Crystal, Symmetry, Theory, Computed E_g^dir [eV]
monoclinic Mg2ZnC3N6, #12, HSE06, 4.645
trigonal ordered Si0.5Ge0.5, #156, HSE06, 1.471